DFT results

Within DFT-PBEsol, Ti3Sn in Pm-3m is found to have a density of states within about 0.2 eV of the Fermi energy of 1.424 states/eV per atom and an average v_F of 1.873 10⁵ m/s. HfCrNO in R3m was studied in DFT (LDA), where its density of states within about 0.2 eV of the Fermi energy equals 0.427 states/eV per atom, its average v_F equals 2.507 10⁵ m/s, its spin polarization near E_F equals -92.88 % and its largest on-site spin moment equals 1.044 Bohr magnetons. Within DFT-r2SCAN, B2NAs in R3m (in the unit cell of B2NP) is found to have a density of states within about 0.2 eV of the Fermi energy of 0.062 states/eV per atom. Within DFT-r2SCAN, Fe6PdNi in P4/mmm (-3% biaxial strain parallel to (001)) is found to have a density of states within about 0.2 eV of the Fermi energy of 0.746 states/eV per atom, a spin polarization near E_F of -64.98 % and a largest on-site spin moment of 2.937 Bohr magnetons.